Computed values

ReRhZr2 [P4/mmm, tetragonal], using the Zr2FeRh cell parameters by GAM (remark: doubtful) => mean carrier speed at the Fermi energy 3.961 10⁵ m/s
cubic hafnium(IV) nitride, uniaxial [110] strain of +3%, laterally clamped by DFT-HSE06 => lowest zone-centre optic mode frequency (negative when imaginary) 83.86 1/cm
CdMgO4Zn2 [I-4m2, tetragonal], (001)-plane biaxial strain: +2% by DFT-HSE06 => computed min. direct gap 3.437 eV
NbNiSn [P63/mmc] by DFT-PBEsol => lowest zone-centre optic mode frequency (negative when imaginary) -92.68 1/cm
AlAsIn3P3 [Amm2, orthorhombic] by DFT (LDA) => computed min. direct gap 0.647 eV
As2Ga4NP [Pm, monoclinic] by GFN1-xTB (tight binding) => cell volume per atom 20.6 A^3/atom
HfTi2Zn [P4/mmm, tetragonal] by DFT-r2SCAN => formation energy -0.09 eV atom⁻¹
WZnAl2 [I-4m2], -1% biaxial strain in the (001) plane by r²SCAN+rVV10 => density of states within about 0.2 eV of the Fermi energy 0.123 states/eV per atom, total energy per atom referenced to zero strain 3.564 meV/atom, average in-plane stress (tensile positive) -4.045 GPa